Simulation summary

crystal  case  method  remark  relative energy ΔE of the reactant complex (free gas + empty glass = 0) [eV]
GeSe2 (amorphous)  reaction Ge-Se + HF → Ge-F + H-Se of one molecule with one Ge-Se bond, at one 2.44 Å bond picked for a low transition state, with the attacked Ge bonded to 2 Se, and the leaving Se to 2 Ge at an angle of 94° to the bond  r2SCAN on r2SCAN+rVV10 geometries  not checked against measurements; a learned potential made the glass  -0.28
Zn2SiO4 (amorphous)  reaction Si-O + H2 → Si-H + H-O of one molecule with one Si-O bond, at one 1.65 Å bond picked for a low product, with the attacked Si bonded to 4 O, and the leaving O to 1 Si and 2 Zn at angles of 91° and 111° to the bond  PBE0-D3(BJ) on r2SCAN+rVV10 geometries  not checked against measurements; a learned potential made the glass; the search is unsure in glasses with a metal  0.16
amorphous TiSi2O6  reaction Si-O + H2O → Si-OH + H-O of one molecule with one Si-O bond, at one 1.64 Å bond picked for a low product, with the attacked Si bonded to 4 O, and the leaving O to 1 Si and 1 Ti at an angle of 140° to the bond  r2SCAN on r2SCAN+rVV10 geometries  not checked against measurements; a learned potential made the glass; other bonds change too; the search is unsure in glasses with a metal  -0.85
HfSiO4 (amorphous)  reaction Si-O + NH3 → Si-NH2 + H-O of one molecule with one Si-O bond, at one 1.6 Å bond picked for a low transition state, with the attacked Si bonded to 4 O, and the leaving O to 2 Si at an angle of 130° to the bond  r2SCAN on r2SCAN+rVV10 geometries  not checked against measurements; a learned potential made the glass; other bonds change too; the search is unsure in glasses with a metal  -1.00
densified amorphous SiO2 network  reaction Si-O + HCl → Si-Cl + H-O of one molecule with one Si-O bond, at one 1.65 Å bond picked for a low transition state, with the attacked Si bonded to 4 O, and the leaving O to 2 Si at an angle of 116° to the bond  rev-vdW-DF2 on r2SCAN+rVV10 geometries  not checked against measurements; the glass is a bond-switching model  -0.34
amorphous Si40O40N18C10H14 cell representing SiOCN with 11 at.% H  reaction Si-N + H2S → Si-SH + H-N of one molecule with one Si-N bond, at one 1.75 Å bond picked for a low product, with the attacked Si bonded to 2 O and 2 N, and the leaving N to 3 Si at angles of 125° and 126° to the bond  r2SCAN+rVV10  not checked against measurements; the glass is a bond-switching model  -0.56
GeSe (amorphous)  reaction Ge-Se + NH3 → Ge-NH2 + H-Se of one molecule with one Ge-Se bond, at one 2.4 Å bond picked as typical, with the attacked Ge bonded to 2 Se and 2 Ge, and the leaving Se to 2 Ge at an angle of 96° to the bond  r2SCAN+rVV10  not checked against measurements; a learned potential made the glass; other bonds change too  -0.15
ZrSiO4 (amorphous)  reaction Si-O + H2 → Si-H + H-O of one molecule with one Si-O bond, at one 1.65 Å bond picked as typical, with the attacked Si bonded to 4 O, and the leaving O to 1 Si and 2 Zr at angles of 98° and 139° to the bond  r2SCAN on r2SCAN+rVV10 geometries  not checked against measurements; a learned potential made the glass; the search is unsure in glasses with a metal  0.23
Zr2Al2O7 (amorphous)  reaction Al-O + H2 → Al-H + H-O of one molecule with one Al-O bond, at one 2.08 Å bond picked as typical, with the attacked Al bonded to 5 O, and the leaving O to 2 Al and 2 Zr at angles of 91°, 94° and 109° to the bond  r2SCAN on r2SCAN+rVV10 geometries  not checked against measurements; a learned potential made the glass; the search is unsure in glasses with a metal  1.10
hydrogen-free silicon oxycarbide glass with 9 atomic percent carbon (simulated as Si42C10O64)  reaction Si-O + HBr → Si-Br + H-O of one molecule with one Si-O bond, at one 1.66 Å bond picked as typical, with the attacked Si bonded to 3 O and 1 C, and the leaving O to 2 Si at an angle of 129° to the bond  r2SCAN+rVV10  not checked against measurements; the glass is a bond-switching model  -0.40
Ta2O5 (amorphous)  reaction Ta-O + CH3OH → Ta-OCH3 + H-O of one molecule with one Ta-O bond, at one 1.84 Å bond picked as typical, with the attacked Ta bonded to 6 O, and the leaving O to 2 Ta at an angle of 145° to the bond  r2SCAN+rVV10  not checked against measurements; a learned potential made the glass; other bonds change too; the search is unsure in glasses with a metal; includes a lasting rearrangement of the glass  0.38
amorphous GeS2  reaction S-S + H2O → S-OH + H-S of one molecule with one S-S bond, at one 2.06 Å bond picked for a low transition state, with the attacked S bonded to 1 S and 1 Ge, and the leaving S to 1 S and 1 Ge at an angle of 106° to the bond  r2SCAN on r2SCAN+rVV10 geometries  not checked against measurements; a learned potential made the glass  -0.12
MgAl2O4 (amorphous)  reaction Al-O + HF → Al-F + H-O of one molecule with one Al-O bond, at one 1.84 Å bond picked for a low transition state, with the attacked Al bonded to 5 O, and the leaving O to 2 Al and 1 Mg at angles of 94° and 141° to the bond  r2SCAN+rVV10  not checked against measurements; a learned potential made the glass; the search is unsure in glasses with a metal  -0.57
InGaZnO4 (amorphous)  reaction Ga-O + NH3 → Ga-NH2 + H-O of one molecule with one Ga-O bond, at one 2 Å bond picked for a low transition state, with the attacked Ga bonded to 5 O, and the leaving O to 2 Ga and 2 In at angles of 93°, 100° and 121° to the bond  PBE0-D3(BJ) on r2SCAN+rVV10 geometries  not checked against measurements; a learned potential made the glass; other bonds change too; the search is unsure in glasses with a metal  -0.85
Si4O5N2 (amorphous)  reaction Si-N + HBr → Si-Br + H-N of one molecule with one Si-N bond, at one 1.73 Å bond picked as typical, with the attacked Si bonded to 2 O and 2 N, and the leaving N to 3 Si at angles of 123° and 125° to the bond  r2SCAN on r2SCAN+rVV10 geometries  not checked against measurements; a learned potential made the glass  1.27
phosphosilicate glass with one P to eight Si (modelled as Si32P4O74)  reaction P=O + HCl → P(Cl)-OH of one molecule with one P=O bond, at one 1.45 Å bond picked as typical, with the attacked P bonded to O at 1.45, O at 1.57, O at 1.57 and O at 1.58 Å, and the double bond's O to 1 P  r2SCAN on r2SCAN+rVV10 geometries  not checked against measurements; the glass is a bond-switching model  0.02
CaMgSi2O6 (amorphous)  reaction Ca-O + H2 → Ca-H + H-O of one molecule with one Ca-O bond, at one 2.24 Å bond picked for a low transition state, with the attacked Ca bonded to 5 O, and the leaving O to 1 Si, 1 Mg and 1 Ca at angles of 99° and 107° to the bond  r2SCAN on r2SCAN+rVV10 geometries  not checked against measurements; a learned potential made the glass; other bonds change too; the search is unsure in glasses with a metal  0.13
borosilicate glass (Si30B8O72 model, Si:B = 15:4)  reaction B-O + H2 → B-H + H-O of one molecule with one B-O bond, at one 1.37 Å bond picked for a low transition state, with the attacked B bonded to 3 O, and the leaving O to 1 B and 1 Si at an angle of 125° to the bond  rev-vdW-DF2 on r2SCAN+rVV10 geometries  not checked against measurements; the glass is a bond-switching model  -0.08
La2Si2O7 (amorphous)  reaction Si-O + H2S → Si-SH + H-O of one molecule with one Si-O bond, at one 1.61 Å bond picked for a low transition state, with the attacked Si bonded to 4 O, and the leaving O to 1 Si and 2 La at angles of 99° and 109° to the bond  r2SCAN+rVV10  not checked against measurements; a learned potential made the glass; other bonds change too; the search is unsure in glasses with a metal  1.05
Al2SiO5 (amorphous)  reaction Al-O + NH3 → Al-NH2 + H-O of one molecule with one Al-O bond, at one 1.8 Å bond picked as typical, with the attacked Al bonded to 4 O, and the leaving O to 1 Si and 2 Al at angles of 92° and 138° to the bond  PBE0-D3(BJ) on r2SCAN+rVV10 geometries  not checked against measurements; a learned potential made the glass; other bonds change too; the search is unsure in glasses with a metal  -0.20
Ga2O3 (amorphous)  reaction Ga-O + H2S → Ga-SH + H-O of one molecule with one Ga-O bond, at one 1.79 Å bond picked for a low transition state and for a low product, with the attacked Ga bonded to 4 O, and the leaving O to 2 Ga at an angle of 103° to the bond  PBE0-D3(BJ) on r2SCAN+rVV10 geometries  not checked against measurements; a learned potential made the glass; the search is unsure in glasses with a metal  -0.06
borophosphosilicate glass with three B and two P to 14 Si (modelled as Si28B6P4O75)  reaction B-O + HBr → B-Br + H-O of one molecule with one B-O bond, at one 1.35 Å bond picked for a low product, with the attacked B bonded to 3 O, and the leaving O to 1 B and 1 Si at an angle of 134° to the bond  rev-vdW-DF2 on r2SCAN+rVV10 geometries  not checked against measurements; the glass is a bond-switching model  0.28
amorphous organosilica (SiCOH) with a quarter of its siloxane linkages replaced by Si-CH2-Si (represented by Si32C16O48H32)  reaction Si-C + H2S → Si-SH + H-C of one molecule with one Si-C bond, at one 1.85 Å bond picked for a low transition state, with the attacked Si bonded to 2 O and 2 C, and the leaving C to 2 H and 2 Si at angles of 106°, 111° and 114° to the bond  PBE0-D3(BJ) on r2SCAN+rVV10 geometries  not checked against measurements; the glass is a bond-switching model  -0.62
hydrogenated amorphous silicon carbonitride (SiCN:H) with 21% H (modelled as Si46N32C26H28)  reaction Si-C + HCl → Si-Cl + H-C of one molecule with one Si-C bond, at one 1.94 Å bond picked for a low transition state, with the attacked Si bonded to 2 N and 2 C, and the leaving C to 4 Si at angles of 85°, 91° and 134° to the bond  r2SCAN+rVV10  not checked against measurements; the glass is a bond-switching model; this glass's gap and easiest reactions may be those of defects  -0.58